Computed values

Within DFT (r2SCAN), a pair made of a Ga vacancy and S incorporated on the O sublattice in monoclinic gallium(III) oxide (CN(Ga site) = 4 O at 1.84 Å on average, CN(O site) = 3 Ga at 1.91 Å on average, total moment 1 μ_B in the -2 charge state and 0 μ_B in the -3 charge state) (remark: one charge is never the lowest (negative U); the host also self-traps holes; such values missed their lab check) is found to have a 0 K emission peak width (FWHM) for capture of a VBM hole by the -3 charge state of 0.46 eV.
Within HSE06 on r2SCAN geometries, a Zn atom (bonded to 4 O; 2.20 Å from the defect) at an O vacancy (charge +2; the missing O was bonded to 1 In and 3 Zn; nearest metals Zn at 2.2 Å, Zn at 2.2 Å, In at 2.6 Å, Zn at 2.6 Å and Zn at 3.5 Å) in amorphous In-Zn oxide (In:Zn = 1:3) (remark: such values missed their lab check; a learned potential made the glass) is found to have a nuclear quadrupole coupling constant C_Q of ⁶⁷Zn of 20.9 MHz.
Within DFT (r2SCAN), a pair made of Mg incorporated on the Hf sublattice and C incorporated on the O sublattice in o-hafnia (Pca2_1, #29) (defect charge -1, O site with CN = 3, C1 point symmetry) is found to have a C-O bond distance at the defect site of 1.431 Å and a total magnetic moment (spin contribution) of 1 μ_B.
Within r2SCAN+rVV10, a Si atom (in Cl3Si; bonded to 3 Cl, and to Ti of the surface) of the adsorbed product of the step SiCl3* → SiCl2* + Cl* (earlier: Si2Cl6 dissociates at its bond to SiCl3; SiCl3 = trichlorosilyl) on clean TiN(100) surface (areal coverage of 0.86 per square nanometer) (remark: the program warned about the relaxation's electronic state; the product may have lower forms) is found to have a length of the shortest silicon–chlorine bond of 2.07 Å, a distance from Si to its farthest bonded Cl neighbor of 2.19 Å, an interatomic distance of the Si-Ti bond (adsorbate to substrate) of 2.62 Å and a perpendicular height above the outermost heavy atom of the adsorbate-free substrate of 2.4 Å.